Simulation summary

r2SCAN run on rhombohedral PtCuAu2 in R3m, rhombohedral finished: average QTAIM atomic volume of Pt = 16.9 Å³, average QTAIM atomic volume of Cu = 11.2 Å³, average QTAIM atomic volume of Au = 17.1 Å³
r2SCAN run on orthorhombic CsScF4 in Cmcm, orthorhombic finished: average QTAIM atomic volume of Cs = 35.6 Å³, average QTAIM atomic volume of Sc = 8.2 Å³, average QTAIM atomic volume of F = 16.8 Å³
r2SCAN run on tetragonal Ba2IrPt3Sn4 in P-4m2, tetragonal finished: average QTAIM atomic volume of Ba = 25.1 Å³, average QTAIM atomic volume of Ir = 25.5 Å³, average QTAIM atomic volume of Pt = 26.8 Å³, average QTAIM atomic volume of Sn = 20.9 Å³
r2SCAN run on monoclinic AgGe2As3 in Cc, monoclinic finished: average QTAIM atomic volume of Ag = 23.1 Å³, average QTAIM atomic volume of Ge = 20.1 Å³, average QTAIM atomic volume of As = 26.7 Å³
r2SCAN run on tetragonal BaMg2Ru2O7 in I4/mmm, tetragonal finished: average QTAIM atomic volume of Ba = 21.0 Å³, average QTAIM atomic volume of Mg = 4.4 Å³, average QTAIM atomic volume of Ru = 10.6 Å³, average QTAIM atomic volume of O = 12.3 Å³
r2SCAN run on Hf3IrC in Cmcm finished: average QTAIM atomic volume of Hf = 14.0 Å³, average QTAIM atomic volume of Ir = 27.7 Å³, average QTAIM atomic volume of C = 14.1 Å³
r2SCAN run on monoclinic Ba4Ag2Au5 in P2/m, monoclinic finished: average QTAIM atomic volume of Ba = 27.5 Å³, average QTAIM atomic volume of Ag = 27.6 Å³, average QTAIM atomic volume of Au = 33.3 Å³
r2SCAN run on hexagonal SrNiZn in P-6m2, hexagonal finished: average QTAIM atomic volume of Sr = 20.0 Å³, average QTAIM atomic volume of Ni = 23.8 Å³, average QTAIM atomic volume of Zn = 22.9 Å³
r2SCAN run on rhombohedral Sc8NSe4S3 in R-3m, rhombohedral finished: average QTAIM atomic volume of Sc = 10.9 Å³, average QTAIM atomic volume of N = 17.1 Å³, average QTAIM atomic volume of Se = 28.4 Å³, average QTAIM atomic volume of S = 24.3 Å³
r2SCAN run on rhombohedral LaGaO3 in R-3c finished: average QTAIM atomic volume of La = 17.3 Å³, average QTAIM atomic volume of Ga = 6.6 Å³, average QTAIM atomic volume of O = 11.7 Å³
r2SCAN run on Ga7Sn in Fm-3m finished: average QTAIM atomic volume of Ga = 18.9 Å³, average QTAIM atomic volume of Sn = 22.7 Å³
r²SCAN+rVV10 run on rhombohedral Mg7InBi6 in R3, rhombohedral finished: average QTAIM atomic volume of Mg = 8.6 Å³, average QTAIM atomic volume of In = 24.1 Å³, average QTAIM atomic volume of Bi = 56.0 Å³
r²SCAN+U run on orthorhombic Ca2Mn2O5 in Ima2, orthorhombic finished: average QTAIM atomic volume of Ca = 11.6 Å³, average QTAIM atomic volume of Mn = 9.2 Å³, average QTAIM atomic volume of O = 13.7 Å³
r²SCAN+U+rVV10 run on monoclinic CoCl2·4H2O in P21/c, monoclinic finished: average QTAIM atomic volume of Co = 9.7 Å³, average QTAIM atomic volume of O = 15.7 Å³, average QTAIM atomic volume of H = 1.9 Å³, average QTAIM atomic volume of Cl = 28.9 Å³
r2SCAN run on orthorhombic Y4Pd3Al in Pmm2, orthorhombic finished: average QTAIM atomic volume of Y = 17.0 Å³, average QTAIM atomic volume of Pd = 29.7 Å³, average QTAIM atomic volume of Al = 27.0 Å³
r2SCAN run on orthorhombic Ba3MgZn7 in Cmcm, orthorhombic finished: average QTAIM atomic volume of Ba = 32.0 Å³, average QTAIM atomic volume of Mg = 10.0 Å³, average QTAIM atomic volume of Zn = 27.9 Å³
r2SCAN run on Hf3Ni2RhGa3 in P-62m finished: average QTAIM atomic volume of Hf = 13.8 Å³, average QTAIM atomic volume of Ni = 17.0 Å³, average QTAIM atomic volume of Rh = 18.9 Å³, average QTAIM atomic volume of Ga = 15.6 Å³
r²SCAN+rVV10 run on rhombohedral Rb3Sc3HfSe8 in R-3m, rhombohedral finished: average QTAIM atomic volume of Rb = 27.8 Å³, average QTAIM atomic volume of Sc = 10.8 Å³, average QTAIM atomic volume of Hf = 13.4 Å³, average QTAIM atomic volume of Se = 35.5 Å³
r2SCAN run on La12Co5Zn in Immm finished: average QTAIM atomic volume of La = 28.6 Å³, average QTAIM atomic volume of Co = 23.2 Å³, average QTAIM atomic volume of Zn = 35.9 Å³
r2SCAN run on Zr2AuIn in I4/mmm finished: average QTAIM atomic volume of Zr = 16.6 Å³, average QTAIM atomic volume of Au = 26.5 Å³, average QTAIM atomic volume of In = 22.9 Å³
r²SCAN+U+rVV10 run on monoclinic CoTiI6 in C2/m, monoclinic finished: average QTAIM atomic volume of Co = 12.5 Å³, average QTAIM atomic volume of Ti = 10.3 Å³, average QTAIM atomic volume of I = 43.6 Å³
r²SCAN+U+rVV10 run on C2H9FeNO7P2 in P-1 finished: average QTAIM atomic volume of N = 15.7 Å³, average QTAIM atomic volume of H = 3.5 Å³, average QTAIM atomic volume of Fe = 10.0 Å³, average QTAIM atomic volume of C = 9.3 Å³, average QTAIM atomic volume of P = 3.5 Å³, average QTAIM atomic volume of O = 15.9 Å³
r²SCAN+rVV10 run on Na4MnNp3Se8 in R-3m finished: average QTAIM atomic volume of Na = 9.5 Å³, average QTAIM atomic volume of Mn = 13.6 Å³, average QTAIM atomic volume of Np = 21.1 Å³, average QTAIM atomic volume of Se = 36.2 Å³
r2SCAN run on trigonal LiMgPd2Al2 in P-3m1, trigonal finished: average QTAIM atomic volume of Li = 3.2 Å³, average QTAIM atomic volume of Mg = 5.6 Å³, average QTAIM atomic volume of Pd = 29.0 Å³, average QTAIM atomic volume of Al = 10.4 Å³